DFT results

Crystal; Case; Functional; Remark; Result
amorphous oxide with a metal composition of In:Ga:Zn = 4:1:1; "O atom (bonded to 3 In and 1 Zn; 3.10 Å from the defect) at interstitial H (charge -1; as H on metal; nearest metals In at 1.9 Å, In at 2.2 Å, In at 2.5 Å, In at 2.6 Å and Zn at 3.2 Å)"; r2SCAN; "not checked against measurements; a learned potential made the glass; usually not the lowest form at this charge; includes a lasting rearrangement of the glass; without the cell's charged background, about 0.2 eV higher per unit of positive charge; with the core hole its sign may differ"; "O 1s BE shift (initial state only) vs. mean O BE of the defect-free film 0.13 eV; O 1s BE shift (initial state only, same atom, defective minus pristine) 0.07 eV"
SiO2 on Si0.75Ge0.25(001) strained to Si; "O atom (bonded to 2 Si at 1.62 Å with an angle of 148°; 2.4 Å from the defect's centre; 5.5 Å into the amorphous SiO2 from the interface) at an O vacancy (charge 0; 4.5 Å into the amorphous SiO2 from the interface) in a stack"; HSE06; "one small model of the interface; the alloy is an ordered stand-in"; q_O (IAO, ground state) -0.92 e
amorphous oxide with a metal composition of In:Ga:Zn = 2:2:1; "Ga atom (neighbours O at 1.83, 1.93, 1.93, 2.00 and 2.09 Å; nearest metal In at 3.06 Å; 4.19 Å from the defect) at interstitial H (charge 0; as H on metal; nearest metals Zn at 1.7 Å, Ga at 1.9 Å, In at 2.9 Å, Ga at 3.1 Å and In at 3.1 Å)"; HSE06 on r²SCAN geometries; "a learned potential made the glass; the structure isn't a minimum in HSE06; this method's Ga and In couplings were 30 to 70% too small in two measured radicals; the isotropic part lacks core polarization; this form is never the stable one in HSE06"; "⁶⁹Ga isotropic hyperfine coupling constant -30.3 MHz; ⁶⁹Ga hyperfine tensor principal component with the smallest absolute value -28.6 MHz; principal ⁶⁹Ga hyperfine coupling constant of intermediate magnitude -31.0 MHz; ⁶⁹Ga HFC tensor principal value of greatest magnitude -31.5 MHz"
ion-pair production in the gas phase (e + Si(GeH3)F3 → GeH3⁺ + SiF3⁻ + e); -; ωB97M-V//ωB97X-D3(BJ); not checked against measurements; 0 K thermochemical threshold energy 8.77 eV
NH3_ads on molybdenum (111); -; detailed balance with unit sticking on RPBE//rev-vdW-DF2; the same calculation in rev-vdW-DF2 missed its lab check on binding energies; "log10 of the desorption rate constant in s⁻¹ at 200 °C 8.7; log10 of the desorption rate constant in s⁻¹ at 300 °C 9.7; log10 of the desorption rate constant in s⁻¹ at 400 °C 10.4"
gaseous RhOCl; name: chlorooxorhodium; ωB97M-V//ωB97X-D3(BJ); "not checked against measurements; a ground state's spin is unsure"; AIE 10.03 eV
gas-phase ion-pair formation e⁻ + StBu → (CH3)2CS⁺ + CH3⁻ + e⁻; parent molecule: tert-butanethiyl radical; PBE0-D3(BJ)//ωB97X-D3(BJ); not checked against measurements; 0 K thermochemical threshold energy 9.84 eV
amorphous phase of InGaZnO4 (270 K/ps quench); "In atom (bonded to 5 O; 2.84 Å from the defect) at interstitial H (charge -1; as a hydroxyl; nearest metals Zn at 2.4 Å, Zn at 2.5 Å, In at 2.7 Å, In at 2.8 Å and Ga at 3.2 Å)"; LAK on r²SCAN geometries; "such values missed their lab check, which had only other elements; a learned potential made the glass; metals trap two of the electrons, and in HSE06 such forms are almost never as stable as charge +1"; ¹¹⁵In NQCC (C_Q) -156 MHz
CO2_ads on rhodium (211); -; detailed balance with unit sticking on rev-vdW-DF2; this method missed its lab check on binding energies; "log10 of the desorption rate constant in s⁻¹ at 200 °C 9.3; log10 of the desorption rate constant in s⁻¹ at 300 °C 10.5; log10 of the desorption rate constant in s⁻¹ at 400 °C 11.4"
dissociation of adsorbed RuF4 into adsorbed RuF3 and adsorbed F on the Ru/Si-terminated (110) surface of CsCl-type RuSi; -; rev-vdW-DF2; "the barrier may be too low, as DFT didn't follow the whole path; the barrier may be far too high, as the path may not begin at the reactant's lowest pose"; "Ru-F bond length in the transition state (breaking bond) 2.73 angstrom; magnitude of the imaginary frequency at the transition state in the rigid-slab approximation 58 cm^-1; q_Bader(ads) at the TS -2.08 e; zero-point energy correction to the forward activation energy -0.02 eV"
aqueous [Ru(C2H3N3)(H2O)5]³⁺ ion; "octahedral, doublet, ligand bound by 1 ring N, protonated at ring N; ligand, in any protonation state: 1,2,3-triazole"; B3LYP-D4/C-PCM with no outer waters; -; harmonic frequency of the highest-energy normal mode 3782 cm^-1
bilayer of α-In2Se3 (fourfold side up) on α-In2Se3 (fourfold side down) midway between AbBcA BaCcB and AbBcA CbAaC stacking; P = 2 GPa along the layer normal, ABC notation starting at the bottom, uppercase for anion sites; LDA; "not checked against measurements; a layer's own planes slip at some shifts, so it may keep its form only by symmetry"; "energy (enthalpy) relative to AbBcA BaCcB stacking 48.62 meV per unit cell; vdW gap d_vdW (atomic plane to atomic plane) 2.680 angstrom"